Compound	Case	Functional	Remark	Base-10 logarithm of the TiSi2(001)-to-SiO2 uptake rate ratio at 150 °C
bare C54-TiSi2(001) versus amorphous SiO2 with 4.1 OH per nm²	initial uptake of tricarbonyl(trimethylenemethane)ruthenium with no inhibitor, precursor at 10 Pa	transition-state theory on optB88-vdW//r2SCAN+rVV10 (no better than guessing on published processes)	r2SCAN+rVV10 missed its lab check on sticking probabilities; first steps on ideal surfaces, not a film's selectivity; one patch of a glass that a learned potential made; the reference surface relaxed to a lower form; the slab has a lower form; this approach missed its lab check on selectivity; uptake on TiSi2(001) may be too high	4.6